HSE06 hybrid DFT run on CO2 [R-3m, no. 166] finished: calculated E_gap = 8.32 eV
r2SCAN meta-GGA run on CsF9Ga3 [P6/mmm, no. 191] finished: mean atomic volume = 14.5 Å^3/atom
GGA-PBEsol run on DyGaHg [P63mc, no. 186] finished: bulk modulus = 84 GPa
r²SCAN+U run on InO4W [Cmmm, no. 65] (remark: without LO-TO splitting) finished: highest Γ-point phonon frequency = 824 cm⁻¹
r²SCAN+rVV10 run on F8SSi [P-4, no. 81], (1 0 2) slab finished: surface energy = 0.07 J/m^2
r2SCAN meta-GGA run on CLaRh [P42/mmc, no. 131], (1 0 1) slab finished: surface energy = 1.43 J/m^2
r²SCAN+rVV10 run on In3Se2 [R-3m] finished: shear modulus μ = 21 GPa, tensile modulus = 54 GPa
HSE06 with spin-orbit coupling run on ZnAlAsTe [Pmn21] finished: overall proportion of VBM spin polarization along one axis from HSE06 = 100 %, conduction-band-edge spin splitting calculated with HSE06 = 0.000 meV, linear-in-k spin-splitting parameter of the conduction band edge from HSE06 = 0.00 eV Å, relative weight of the Rashba component in the HSE06 conduction-band-edge spin texture = 0.00 %, HSE06 VBM valley splitting = 0.000 meV, HSE06 lowest direct band gap minus fundamental band gap, both including spin–orbit coupling = 0.00 eV
r²SCAN+U run on CrFe2O6V [R3, no. 146] finished: shear modulus μ = 92 GPa, tensile modulus = 241 GPa
r2SCAN meta-GGA run on Tm3As2S3 [I4/mmm], (110) surface finished: work function = 3.37 eV
GW (G₀W₀@r²SCAN) run on BaC2O5 [Pc], start: r²SCAN finished: calculated E_gap = 9.15 eV
r2SCAN meta-GGA run on GaLi2Na [Fm-3m, no. 225], (1 1 1) slab finished: work function = 2.53 eV